DFT results

Task: estimate the PBE0-D3(BJ)/SMD//B3LYP-D4 result for Si-O bond cleavage in Si(CF3)(OH)2-OSiH3 by HF2⁻ in water (cluster model of a low-k film or silane monolayer) (1 M etchant, 3 more waters treated explicitly, associative channel) (remark: this method missed its lab check; the change with temperature is unreliable).
Answer: log10 of the Eyring rate per bond in s⁻¹ (80 °C, 1 mol/L of etchant) 7.9

Q: What does vdW-DF2 give for Pt(MeCp)Me3 adsorbed on Ru(0001), with a quarter layer of O in hcp hollows (2×2) (associative (non-dissociative) adsorption at 0.99 nm⁻²) (remark: partly dissociated, with a bond stretched by over 18%)?
A: The shortest bond from adsorbate Pt to surface Ru is 2.74 Å.

Task: estimate the ωB97M-V//ωB97X-D3(BJ) result for the gas-phase dissociative electron attachment e⁻ + AsMe2(OiPr) → AsMe(OiPr)⁻ + CH3 (remark: not checked against measurements).
Answer: thermochemical threshold energy at 0 K 1.92 eV

Q: What does r²SCAN+rVV10//rev-vdW-DF2 give for the reaction Al(CH3)3* → Al(CH3)2* + CH3* on Al/Ir-terminated IrAl(110) precovered with 9.8 F per nm² (1.02 nm² cell) (remark: the same calculation in rev-vdW-DF2 missed its lab check on clean surfaces' barriers; the layer has a lower arrangement that the search missed; the surface itself rearranges; the layer rearranges into a higher form than its reference, and a lower one may exist; the search may have missed a lower arrangement of the layer; may include a further rebuilding of the surface; an earlier saddle may be higher)?
A: The energy of the transition state relative to the gas-phase reactant is -2.89 eV.

Task: estimate the r²SCAN with semicore states result for a Ga atom (bonded to 4 O at 1.80 to 1.92 Å) in amorphous GaZnO_x (Ga/Zn = 5/1) (melt-quench model no. 5, without defects) (remark: such values missed their lab check; a learned potential made the glass).
Answer: quadrupole coupling C_Q of ⁷¹Ga 20.0 MHz

Task: estimate the HSE06 ΔSCF on r²SCAN+rVV10 geometries result for a Hf atom (bonded to 4 Cl, and to 2 F of the surface) of intact adsorbed HfCl4 on amorphous HfO2 with 6.7 F atoms/nm² (0.84 nm⁻² coverage) (remark: its lab check passed, but had no case like this; one small patch, and a learned potential made the glass; the surface is metastable, as it has a lower form; a bond of the surface opens; less sure for a transition metal in a compound).
Answer: core-level Hf 4f7/2 binding-energy shift (relative to the substrate's own line) 1.04 eV

Task: estimate the r2SCAN result for an O atom (bonded to 2 In and 1 Zn; 3.27 Å from the defect) at interstitial H (charge -1; as a hydroxyl; nearest metals Zn at 2.4 Å, Zn at 2.4 Å, In at 2.6 Å, In at 2.7 Å and Ga at 3.1 Å) in amorphous In-Ga-Zn oxide (In:Ga:Zn = 5:1:6) (remark: not checked against measurements; a learned potential made the glass; it may ionize in a larger cell; metals trap two of the electrons, and in HSE06 such forms are almost never as stable as charge +1; without the cell's charged background, about 0.2 eV higher per unit of positive charge; with the core hole its sign may differ).
Answer: initial-state O 1s binding-energy shift (relative to its element's mean in the defect-free film) -0.20 eV and initial-state O 1s binding-energy shift (relative to the same atom without the defect) -0.15 eV

Q: What does r2SCAN give for an O atom (neighbours Ga at 1.86 Å (which has 5 O), Ga at 1.92 Å (6 O), Ga at 1.95 Å (5 O)) in amorphous Ga2O3 (melt-quench model no. 7, without defects) (remark: not checked against measurements; a learned potential made the glass)?
A: The initial-state O 1s binding-energy shift (relative to its element's mean in the defect-free film) is -0.95 eV.

Q: What does harmonic transition-state theory on RPBE//rev-vdW-DF2 give for the reaction Rh(CH2CHCH2)3* → Rh(CH2CHCH2)2* + CH2CHCH2* on Rh(111) precovered with 7.6 CO per nm² (1.57 nm² cell) (remark: the path may rise further; any barrier to entering the layer is left out; only an estimate, as no saddle converged; may be too fast, as any rise to the separated fragments isn't counted)?
A: The log10 of the reaction probability per collision from the gas (300 °C, if the layer doesn't block it) is -11.5.

Q: What does HSE06 give for Y on Al's site next to a vacancy of N in wurtzite AlN (P63mc) (charge 0, spin 1/2, about Cs symmetry, nucleus: Al with 4 N at 1.88 to 1.93 Å, 4.78 Å from the atom with the most spin) (remark: the isotropic part lacks core polarization)?
A: The principal ²⁷Al hyperfine value (smallest in size) is 8.51 MHz, the principal ²⁷Al hyperfine value (middle in size) is 8.71 MHz and the principal ²⁷Al hyperfine value (largest in size) is 11.8 MHz.

Q: What does LAK on r²SCAN geometries give for a Ga atom (bonded to 4 O; 3.40 Å from the defect) at an O vacancy with one H 2.5 Å away (charge -1; as H on metal; the missing O was bonded to 2 In and 2 Zn; the metals nearest to the vacant site are In at 1.7 Å, Zn at 1.8 Å, In at 2.1 Å, Zn at 2.3 Å and Ga at 3.4 Å) in low-density a-InGaZnO4 (ρ = 5.24 g/cm³) (remark: such values missed their lab check; a learned potential made the glass; it may ionize in a larger cell; metals trap two of the electrons, and in HSE06 such forms are almost never as stable as charge +1)?
A: The quadrupole coupling C_Q of ⁷¹Ga is 24.2 MHz.

Task: estimate the HSE06 result for Ti(Mg)-Na(Mg) in periclase (magnesium oxide) (charge 0, spin 1/2, about Cs symmetry, nucleus: O with 1 Ti at 2.07 Å and 5 Mg at 2.12 to 2.18 Å, 2.07 Å from the atom with the most spin).
Answer: principal ¹⁷O hyperfine value (smallest in size) 1.00 MHz, principal ¹⁷O hyperfine value (middle in size) 1.55 MHz, principal ¹⁷O hyperfine value (largest in size) 2.39 MHz and core-polarization part of the isotropic ¹⁷O hyperfine coupling -0.91 MHz

Q: What does r²SCAN+rVV10 + transition-state theory with a kT/h prefactor give for a regular (non-defect) O atom near the interface of an amorphous Al2O3 overlayer on SnO(001) (1.5 Å into the amorphous Al2O3 from interface 2, total charge +1, reaction: O-H → H on another O, sought towards the channel's middle) (remark: one path at one site in one model; not checked against measurements)?
A: The log10 of the zero-point-corrected forward rate per second (at 125 °C) is -5.1, the log10 of the zero-point-corrected forward rate per second (at 400 °C) is 2.5, the log10 of the zero-point-corrected reverse rate per second (at 125 °C) is -7.2 and the log10 of the zero-point-corrected reverse rate per second (at 400 °C) is 1.3.

Q: What does HSE06-D3(BJ)//r²SCAN+rVV10 give for the etch reaction MgF2(s) + 2 Hdmae(g) → Mg(dmae)2(g) + 2 HF(g) (dmae = 2-dimethylaminoethoxide) of bulk MgF2 crystal (P42/mnm) (remark: only r2SCAN+rVV10 has a lab check's verdict)?
A: The overall reaction energy per atom removed is 4.06 eV.

Q: What does r²SCAN+rVV10 give for the reaction AsH2C(CH3)3(g) → AsHC(CH3)3* + H* (dissociative adsorption; AsHC(CH3)3 goes to the Ga atom and H to the As atom) at two top atoms that face each other across a trough (bare Ga and bare As) on bare GaAs(110) (1.35 nm² surface cell)?
A: The length of the new As-Ga bond in the product is 2.46 Å and the length of the new H-As bond in the product is 1.51 Å.

Q: What does ωB97M-V/SMD//B3LYP-D4 give for H3O⁺-assisted Si–C bond cleavage by HF in the low-k organosilicate cluster model Si(OSiH3)2(OH)-CH3 in aqueous solution (associative route in 1 M pre-associated etchant with 3 extra explicit solvent waters) (remark: this method missed its lab check)?
A: The gas-phase electronic part of the Gibbs energy barrier at 25 °C is 52.2 kJ/mol, the continuum solvation part of the Gibbs energy barrier at 25 °C is 50.3 kJ/mol, the zero-point part of the Gibbs energy barrier at 25 °C is 4.8 kJ/mol, the thermal enthalpy part of the Gibbs energy barrier at 25 °C is 0.4 kJ/mol and the entropic (-TΔS) part of the Gibbs energy barrier at 25 °C is 56.8 kJ/mol.

Q: What does RPBE give for Si dangling-bond defect of the Si_2O≡Si type near the interface of HfSiO4 on Si(001) (0.6 Å into the Si from interface 2, the lower (001) face of Si against HfSiO4, total charge 0, reaction: Si-H + HF → Si-F + H2) (remark: one path at one site in one model; an end point may not be fully relaxed; not checked against measurements)?
A: The energy of the initial state relative to the neutral passivated site alone and HF in the gas is 0.28 eV, the energy of the final state relative to the neutral passivated site alone and HF in the gas is -0.39 eV and the reaction energy from separated reactants to separated products is -0.92 eV.

Q: What does RPBE//rev-vdW-DF2 give for Al(CH3)2Cl adsorption on Al-terminated θ-phase CuAl2(001) bearing 2.2 preadsorbed 1,1,1,5,5,5-hexafluoroacetylacetonate ligands per nm² (1.83 nm² cell, hfac: hexafluoroacetylacetonate) (remark: the same calculation in rev-vdW-DF2 missed its lab check on clean surfaces; the layer rearranges into a lower form than its reference; the layer has a lower arrangement that the search missed; the search may have missed a lower arrangement of the layer; the clean surface's cell may differ in width; it binds differently on the clean surface)?
A: The change in adsorption energy from the clean surface (positive if weaker) is 1.23 eV.

Task: estimate the ωB97M-V/SMD//B3LYP-D4 result for the third transition state (TS3) in the aqueous cleavage of the Si-Si bond of Si(SiH3)F2-SiH3, a cluster model of silicon, by OH⁻ (6 further explicit waters, etchant at 1 mol/L, associative path; at this point: 2 H transfers).
Answer: intrinsic atomic orbital charge on the central Si 1.62 e and intrinsic atomic orbital charge on the leaving Si -0.26 e

Q: What does r²SCAN+rVV10 give for the ligand transfer F* + HCOOH → HCOO* + HF, which hands HCOO to a top Si atom (originally bonded to 3 O and 1 F) on amorphous SiO2 with 4.1 F/nm² (1.45 nm² surface cell) (remark: this method missed its lab check on barriers; one patch of a glass that a learned potential made; the surface is metastable, as it has a lower form)?
A: The activation barrier (from the adsorbed state) is 1.03 eV, the transition-state energy (relative to the separated reactants) is 0.44 eV, the reverse barrier (from the adsorbed products) is 0.44 eV and the overall barrier (largest rise from any state to a later one, desorption included) is 1.15 eV.

Task: estimate the r²SCAN on HSE06 geometries result for Zr(Al)-Zn(Al) in alpha-alumina (charge +1, spin 1/2, about C1 symmetry, nucleus: O with 4 Al at 1.88 to 2.04 Å, 2.42 Å from the atom with the most spin).
Answer: quadrupole coupling eQVzz/h of ¹⁷O -1.56 MHz and net spin on the atom (in its Voronoi cell) 0.195 electrons

Q: What does PBEsol on r²SCAN geometries give for Sn diffusing by the vacancy mechanism in hexagonal vanadium nitride (No. 187) (substituting for V, as a complex with a vacant V site) (remark: the same calculation in r2SCAN missed its lab check; a structure wasn't relaxed in its final electronic state)?
A: The activation energy of diffusion at a fixed vacancy concentration is 2.17 eV.

Task: estimate the LAK on r²SCAN geometries result for an O atom (bonded to 1 In and 3 Zn; 2.49 Å from the defect) at an O vacancy (charge +2; the missing O was bonded to 1 In and 3 Zn; nearest metals Zn at 2.3 Å, In at 2.3 Å, Zn at 2.6 Å, Zn at 2.7 Å and Zn at 2.7 Å) in amorphous InZnO_x (In/Zn = 1/3) (remark: such values missed their lab check; a learned potential made the glass).
Answer: quadrupole coupling C_Q of ¹⁷O -2.20 MHz

Task: estimate the r2SCAN result for substitutional C on an O site with added H near the amorphous Al2O3/amorphous InGaZnO4 interface (distance from interface 1 into the amorphous InGaZnO4: 1.2 Å) (remark: one site in one model; includes a wider rearrangement of the stack; not checked against measurements).
Answer: binding energy (positive if bound) relative to a free H atom (charge +4 before and after) 1.30 eV and binding energy (positive if bound) relative to a free H atom (charge +3 before and after) 3.40 eV